First-principles data

Calculations on Co replacing Cu (8-fold site) in BaCu₃Ga₄ (space group No. 123) (dopant: Co, 16.7%) with SCAN yield an average DOS within approximately ±0.4 eV of the Fermi level of 0.498 states/eV per atom.